Calculated properties

| compound | symmetry | method | result |
|---|---|---|---|
| tavorite Fe(SO$_{4}$)F | C2/c | r2SCAN+U | mean Fe spin moment together with the spin it induces in its surroundings 5 Bohr magnetons |
| NiAsF | P2/m | r2SCAN | net magnetization 0.00 Bohr magnetons per atom |
| RbCaLaBr$_{6}$ (rubidium calcium lanthanum bromide) | P$\bar{3}$1c | r2SCAN+rVV10 | energy above the convex hull 59 meV atom⁻¹; atomisation energy per atom 3.99 eV per atom; theoretical density 3.53 g cm⁻³ |
| Mn$_{2}$SnF$_{8}$ (manganese tin fluoride) | C2/m | r2SCAN+U | θ$_{CW}$ -20 K |
| CaCo4As12 | Im-3 | r2SCAN | D(E$_{F}$) 0.34 per eV per atom |
| ScNbSi$_{2}$ (scandium niobium silicide) | P2/c | r2SCAN | elastic stiffness C11 330 GPa; elastic stiffness C12 26.2 GPa; elastic stiffness C13 77.6 GPa; elastic stiffness C22 322 GPa; elastic stiffness C23 73.8 GPa; elastic stiffness C33 333 GPa |
| SrCuGa$_{3}$ intermetallic | Cmcm | r2SCAN | D(E$_{F}$) 0.34 per eV per atom |
| Ce$_{2}$YNi$_{2}$Si$_{2}$ (cerium yttrium nickel silicide) | R$\bar{3}$m | r2SCAN | average Bader charge of Ce 0.81 e; average Bader charge of Y 1.74 e; average Bader charge of Ni -0.83 e; average Bader charge of Si -0.85 e |
| TaNiCu$_{2}$ intermetallic | Pmmn | r2SCAN | worst-axis resistivity scaling figure of merit ρ$_{0}$ × λ 28.5 ×10⁻¹⁶ Ω m² |
| Cu2ZrTeSe2 | C2/m | r2SCAN | energy above the convex hull 40 meV atom⁻¹; atomisation energy per atom 4.25 eV per atom; theoretical density 6.27 g cm⁻³; ΔH$_{f}$ (incl. SOC) -0.782 eV per atom |
| C$_{14}$H$_{11}$GdN$_{2}$O$_{11}$ | P$\bar{1}$ | r2SCAN+rVV10 | Gd 4f orbital occupancy per atom 7.0; mean energy of the filled gadolinium 4f states measured from the valence band edge -2.25 eV; C 2p orbital occupancy per atom 2.5; mean energy of the filled carbon 2p states measured from the valence band edge -5.10 eV; O 2p orbital occupancy per atom 4.8; mean energy of the filled oxygen 2p states measured from the valence band edge -3.12 eV |
| Ca6N3ICl2 | P-3m1 | r2SCAN shifted to the HSE06 gap | zero-frequency electronic refractive index 2.11; ion-clamped dielectric constant 4.44; 589 nm refractive index 2.19; long-wavelength Δn 0.024; birefringence at 589 nm 0.025; V-number 16 |
| Cu12Ga3Al | P4/mmm | r2SCAN | volume 12.1 Å³/atom |
| Ca$_{3}$La$_{2}$Mg$_{4}$ intermetallic | P$\bar{3}$m1 | r2SCAN | Ca 3d partial density of states at the Fermi level per eV per Ca atom 0.64; La 5d partial density of states at the Fermi level per eV per La atom 1.68; La 4f partial density of states at the Fermi level per eV per La atom 0.13 |
| Tl$_{2}$MnCl$_{2}$F$_{2}$ | I4/mmm | HSE06 | magnitude of the largest Mn magnetic moment within atomic spheres 4.31 Bohr magnetons |
| FrHgPuSe$_{3}$ (francium mercury plutonium selenide) | Cmcm | r2SCAN+rVV10 | electron effective mass m$_{n}$* (density of states) 4.8 m₀; conduction band effective density of states N$_{c}$ at room temperature 2.7e+20 cm^-3; spacing of the two lowest conduction bands in the spin channel of the CBM 0.03 eV; absolute energy difference between the majority- and minority-spin conduction band edges 0.15 eV; hole mass 1.2 m₀; valence band DOS mass 1.0 m₀ |
| Ca$_{3}$Ni$_{2}$Zn$_{2}$P$_{4}$ (calcium nickel zinc phosphide) | P$\bar{3}$m1 | r2SCAN | modulus of rigidity (G) 49.2 GPa; Young's modulus E 124 GPa; Poisson's ratio ν 0.26; theoretical density 4.08 g cm⁻³; bulk modulus −V(∂P/∂V) 82.7 GPa; A$_{U}$ 0.22 |
| K$_{4}$Zn$_{3}$SnF$_{12}$ (potassium zinc tin fluoride) | Im$\bar{3}$m | HSE06 | computed energy gap 4.53 eV |
| ZrPdAs (zirconium palladium arsenide) | P$\bar{6}$2m | r2SCAN | R(450 nm) 46 %; R(550 nm) 48 %; R(633 nm) 47 %; R(650 nm) 47 % |
| SrFeNpO$_{5}$ (strontium iron neptunium oxide) | C2/c | r2SCAN+U | O 2p orbital occupancy per atom 4.8; mean energy of the filled oxygen 2p states measured from the valence band edge -3.74 eV |
| BaNiIrSi2 | I-4m2 | r2SCAN | main component V$_{zz}$ of the EFG tensor at Ba -10.1 ×10²¹ V/m²; η$_{Q}$(Ba) 0.00; magnitude of e²qQ/h at the Ba site 57.9 MHz; highest ν$_{NQR}$(Ba) 28.9 MHz; main component V$_{zz}$ of the EFG tensor at Ni -0.69 ×10²¹ V/m²; η$_{Q}$(Ni) 0.00 |
| La4Y5Sc2 | C2/m | r2SCAN | volume 33.5 Å³/atom |
| BaCuZnP$_{2}$ (barium copper zinc phosphide) | C2/m | r2SCAN | worst-axis resistivity scaling figure of merit ρ$_{0}$ × λ 205 ×10⁻¹⁶ Ω m² |
| Tl3BiBr6 | P21/c | r2SCAN+rVV10 | average Bader charge of Tl 0.70 e; average Bader charge of Bi 1.52 e; average Bader charge of Br -0.60 e |